| Compound | Space group | Case | Theory | Largest lasting magnetic moment of any d shell in the paramagnetic regime [μB] | Largest instantaneous d-electron local moment [μB] |
|---|---|---|---|---|---|
| Zr3CrSe6 | #148 | Hf_Zr center (site 2 of 2), 1 out of 9 | PBEsol+DMFT | 4.438 | 4.508 |
| Y2CoNiB2N2 | P-4m2 | neutral Co-on-N antisite, 32-atom cell | PBEsol+DMFT | 0.128 | 1.419 |
| BaSr2Mn2Si4O14 | #5 | neutral V_Mn center (4-fold site), simulation box of 46 atoms | PBEsol+DMFT | 3.907 | 3.998 |
| Cu2CrSnS4 | #111 | - | PBEsol+DMFT | 4.195 | 4.296 |